Calculated properties

Q: What does HSE06 on r2SCAN geometries give for an O vacancy holding one H (charge 0; as H on metal; the missing O was bonded to 2 Ga and 1 Zn; nearest metals Zn at 1.8 Å, Ga at 1.8 Å, Ga at 2.4 Å, Ga at 3.0 Å and Ga at 3.3 Å) in amorphous Ga-Zn oxide (Ga:Zn = 2:1) (remark: not checked against measurements; a learned potential made the glass; this form is never the stable one in HSE06)?
A: The overall ESR hyperfine broadening from In, Ga and H nuclei (standard deviation σ) is 72.0 mT, the standard deviation of the complete electron paramagnetic resonance line shape from hyperfine coupling to all indium, gallium and hydrogen nuclei but the single largest contributor is 2.4 mT and the PR_spin (fraction of cell, ≈170 atoms) is 0.037.

Q: What does harmonic transition-state theory on RPBE//rev-vdW-DF2 give for SiBr3Cl* → SiBr3* + Cl* on the Si-terminated Mo3Si(110) surface (remark: DFT didn't follow the whole path; the reactant is unbound in this method, so this means little)?
A: The 200 °C forward rate constant, log10(k/s⁻¹) is 9.2, the 300 °C forward rate constant, log10(k/s⁻¹) is 9.7 and the 400 °C forward rate constant, log10(k/s⁻¹) is 10.1.

Q: What does r2SCAN give for the Σ41 (443)[1-10] symmetric tilt grain boundary in fcc Al?
A: The largest interstitial void radius, measured to the nearest nucleus is 2.31 Å.

Task: estimate the transition-state theory on rev-vdW-DF2//r2SCAN+rVV10 result for methoxo(methyl)bis(methylcyclopentadienyl)hafnium adsorbed on a full inhibitor layer of acetic acid (bound by AcOH + NH2* → C2H3O2* + NH3; 4.3 per nm²) on amorphous Si3N4 with 4.3 NH2 and 4.3 NH per nm² (1.16 nm² cell) (remark: not checked against measurements; one patch of a glass that a learned potential made; the slab has a lower form; with estimated vibrations).
Answer: Arrhenius E_a for molecular desorption at 250 °C 0.63 eV, log10(k_des/s⁻¹) for molecular desorption at 150 °C 11.2 and log10(k_des/s⁻¹) for molecular desorption at 250 °C 12.7

Q: What does transition-state theory on rev-vdW-DF2//r2SCAN+rVV10 give for the reaction [C6H13S]* + Mo(CO)6 → [C6H13S]Mo(CO)5* + CO at a full inhibitor layer of hexanethiol (bound by HexSH → C6H13S* + ½ H2; 6.1 per nm²) on clean (110) surface of tungsten (cell footprint 1.48 nm², gas pressure set to 10 Pa) (remark: not checked against measurements; a higher saddle may lie on the way; from a constrained structure, not a true saddle; the top may be a constrained point on the way into the layer; with estimated vibrations)?
A: The Arrhenius activation energy for reaction from the adsorbed state (250 °C) is 2.73 eV, the log10 k_fwd (k_fwd in s⁻¹, adsorbed reactant) at 250 °C is -16.4, the log10 of the back-reaction rate constant in s⁻¹ at 250 °C is 7.9 and the decadic logarithm of the reaction probability per incident molecule at 250 °C is -32.0.

Q: What does r2SCAN give for Al-substituting Cl at the [001] symmetric tilt Σ5 (210) grain boundary in CsCl-type NiAl (replacing aluminum 1.9 Å from the grain-boundary plane, one solute atom for every 0.73 nm²) (remark: not checked against measurements)?
A: The E_seg relative to a substitutional site in bulk NiAl (negative if bound) is -1.13 eV.

Task: estimate the HSE06-D3(BJ)//r2SCAN+rVV10 result for the reaction O-H* + HfCp2Cl2 → O-Hf(C5H5)2Cl* + HCl (HfCp2Cl2 = dichlorobis(cyclopentadienyl)hafnium) on amorphous TiO2 with 4.1 OH per nm² (1.46 nm² cell) (remark: not checked against measurements; one patch of a glass that a learned potential made).
Answer: reaction energy from the separated reactants to the adsorbed products -1.24 eV, reaction energy from the separated reactants to the separated products -0.57 eV, reaction energy including product desorption, relative to the separated reactants, with the surface annealed -0.83 eV and product desorption energy 0.67 eV

Q: What does ωB97M-V//ωB97X-D3(BJ) give for gaseous MoF3Cl (name: chlorotrifluoromolybdenum) (remark: not checked against measurements)?
A: The vertical ionisation energy (VIE) is 9.80 eV, the IE_ad is 9.41 eV, the EA (vertical) is 1.14 eV, the adiabatic electron affinity (AEA) is 2.52 eV and the first VDE of the corresponding monoanion is 4.01 eV.

Task: estimate the LAK on r2SCAN geometries result for an In atom (bonded to 6 O; to 5 O without the defect; 3.74 Å from the defect) at interstitial H (charge +1; as a hydroxyl; nearest metals In at 2.5 Å, In at 2.6 Å, In at 2.7 Å, In at 2.7 Å and In at 2.7 Å) in non-crystalline In2O3 (remark: such values missed their lab check, which had only other elements; a learned potential made the glass).
Answer: ¹¹⁵In NQCC (C_Q) -164 MHz

Task: estimate the r2SCAN on HSE06 geometries result for Ta on Si's site in diamond cubic Si (Fd-3m) (charge -1, spin 1, about Td symmetry, nucleus: Si with 4 Si at 2.36 Å, 6.67 Å from the atom with the most spin, mean of 12 alike) (remark: the isotropic part lacks core polarization).
Answer: Si-29 contact hyperfine constant -1.70 MHz and anisotropic part b of the silicon-29 hyperfine interaction (where A∥ = a + 2b) -0.06 MHz

Q: What does r2SCAN-D4//ωB97X-D3(BJ) give for the gas-phase dissociative electron attachment e⁻ + TiCl2Br → TiClBr + Cl⁻ (remark: not checked against measurements)?
A: The 0 K thermochemical limit for the reaction is 1.10 eV.

Q: What does HSE06 on r2SCAN+rVV10 geometries give for the 4H polytype of CaTiO3 (at zero stress) (remark: not checked against measurements; the 4H hexagonal cell's phonons weren't tested)?
A: The relative phase energy E − E(perovskite) is 373.3 meV per formula unit.

Q: What does binary-encounter-Bethe (BEB) theory on Hartree-Fock orbitals with an ωB97M-V threshold give for gaseous HfCl2(OMe) (name: dichloro(methoxo)hafnium) (remark: not checked against measurements; Hartree-Fock's electronic state may differ from DFT's)?
A: The maximum total ionisation cross section by electron impact is 14.3 Å² and the E(σ_max) for electron-impact ionization is 74 eV.

Task: estimate the RPBE//rev-vdW-DF2 result for the reaction cyclo[CH2CHCHCHCHCH]* → C6H6* + H* on Si-terminated TiSi(210) (axes b < c < a) (remark: not checked against measurements).
Answer: reaction energy at infinite separation of the adsorbed species -0.89 eV

Task: estimate the optB88-vdW//r2SCAN+rVV10 result for the reaction MoOF4 → MoOF3* + F* at a full inhibitor layer of aniline (bound by aniline + OH* → C6H6N* + H2O; 4.5 per nm²) on amorphous Al2O3 with 7.2 OH per 100 Å² of surface (slab cell with a surface area of 1.11 nm²) (remark: not checked against measurements; in the adsorbed product the ligand only bridges to the surface; one patch of a glass that a learned potential made; the slab has a lower form).
Answer: reaction energy from the separated reactants to the adsorbed products -0.10 eV

Q: What does ωB97M-V/C-PCM//B3LYP-D4 give for the aqueous cleavage of the Ge-H bond of GeH(GeH3)(OH)-H (a cluster model of germanium) by F⁻ (3 further explicit waters, etchant at 1 mol/L, associative path) (remark: this method missed its lab check; no saddle was found, so a constrained structure stands in for it)?
A: The G(TS2) − G(separated reactants) for the Ge–H bond-breaking step at 25 °C is 138.2 kJ/mol.

Q: What does r2SCAN ΔSCF on HSE06 geometries give for a Si atom (bonded to 4 O at 1.59 to 1.61 Å; 6.1 Å into the amorphous SiO2 from the interface) in a stack of SiO2 film on the Si(001) substrate in model 3 (remark: atoms' shifts narrowly missed their lab check; one small model of the interface; the frozen core made Si's shifts 12% too large in test molecules; includes this model's interface dipole)?
A: The Si 2p BE shift (reference: mean Si⁰ peak position inside the Si layer) is 4.16 eV.

Task: estimate the r2SCAN+rVV10 result for the removal of one surface atom as CuCl2(g) on Cl-covered Cu(110) at a coverage of 5.6 Cl atoms/nm², starting from the clean surface (A = 0.72 nm² per surface cell) (remark: not checked against measurements; an upper bound).
Answer: energy of removal at the most favourable site found, using surface ligands where any are needed 5.09 eV

Q: What does a collision-limit estimate on ωB97M(2)//PBE0-D3(BJ) give for the gas-phase reaction AlCl2(OiPr) → AlCl(OiPr) + Cl (remark: not checked against measurements)?
A: The upper-limit estimate of log10(k_∞ / s⁻¹) at T = 200 °C is -36.6, the upper-limit estimate of log10(k_∞ / s⁻¹) at T = 300 °C is -27.2 and the upper-limit estimate of log10(k_∞ / s⁻¹) at T = 400 °C is -20.7.

Q: What does PBEsol + Boltzmann transport with a constant relaxation time give for PtTl2 (I4/mcm, No. 140) (DFT-r2SCAN optimised crystal structure) (remark: the same calculation in r2SCAN missed its lab check on Hall coefficients for a constant mean free path; a component's sign depends on the scattering that is assumed)?
A: The low-field Hall coefficient R_0 for H ∥ a at T = 295 K is 1.44 ×10⁻¹⁰ m³/C, the ordinary Hall resistivity per unit field ρ_H/B at 295 K for weak B along c (negative for electron-like conduction) is -2.77 ×10⁻¹⁰ m³/C and the direction-averaged ordinary low-field Hall coefficient R_H at 295 K (negative for electrons) is 0.034 ×10⁻¹⁰ m³/C.

Task: estimate the CCSD(T)//PBE0-D3(BJ) result for the gas-phase reaction GeMe3(O2CH) → GeHMe3 + CO2 (remark: not checked against measurements).
Answer: one-step activation enthalpy at 298 K 206.7 kJ/mol

Task: estimate the r2SCAN+rVV10 result for the fcc Al(111) / one sheet of graphene / fcc Al(111) junction (listed from the bottom up, matched at 3:4:3 surface cells, strained by up to 0.2%, each crystal's close-packed rows turned from the last one's by 30° then 30°, the two leads twinned, taking the sheet's zigzag rows) (remark: an idealized interface).
Answer: interlayer spacing (between the lower Al and the graphene) 3.69 Å and shortest Al-C distance (between the lower Al and the graphene) 3.70 Å

Q: What does r2SCAN+rVV10//rev-vdW-DF2 give for EtCpH/Ir(211) (EtCpH: 1-ethylcyclopentadiene) (remark: the same calculation in rev-vdW-DF2 missed its lab check on binding energies)?
A: The free energy of adsorption with harmonic vibrational contributions at 200 °C and 10 Pa is -2.49 eV, the free energy of adsorption with harmonic vibrational contributions at 300 °C and 10 Pa is -2.19 eV and the free energy of adsorption with harmonic vibrational contributions at 400 °C and 10 Pa is -1.89 eV.

Q: What does harmonic transition-state theory on r2SCAN+rVV10//rev-vdW-DF2 give for the transformation of surface-bound Ta(NH3)I2 into surface-bound Ta(NH2)(HI)I on the nitrogen-terminated (10-11) face of epsilon-TaN (remark: the same calculation in rev-vdW-DF2 missed its lab check on barriers; the barrier may be far too high, as the path may not begin at the reactant's lowest pose; only an estimate, as no saddle converged)?
A: The 200 °C forward rate constant, log10(k/s⁻¹) is -8.2, the 300 °C forward rate constant, log10(k/s⁻¹) is -4.6, the 400 °C forward rate constant, log10(k/s⁻¹) is -2.2 and the log₁₀ of the backward rate constant k_b (s⁻¹) at 300 °C is 7.9.